Computed values

According to PET-MAD-S 1.6 (machine-learned potential), BaSrZn2 (P4/mmm) has a lowest q = 0 optical phonon frequency ν_opt (minus sign if imaginary) of 78.89 1/cm.
At the PET-MAD-S 1.6 (machine-learned potential) level, KIF2 (P6_3/mmc, no. 194) (-1.5% (10-10) biaxial strain) shows an energy difference ΔE with respect to the unstrained lattice of 1.459 meV per atom and an average in-plane stress (σxx + σyy)/2 (tensile > 0) of -0.599 GPa.
According to HSE06, TiAu4 (I4/m, no. 87) has a V/N of 16.9 Å³/atom.
According to LDA (VWN)+SOC, Y2NiIn (P4/mmm, no. 123) (remark: doubtful) has a ⟨vF⟩ of 4.078 10⁵ m/s.